Simulation summary

| formula | space group | method | theoretical density [g/cm³] | decomposition energy (negative if stable) [meV per atom] |
|---|---|---|---|---|
| CaMn₄O₅ | R3̄m, No. 166 | r²SCAN+U | 4.92 | 17 |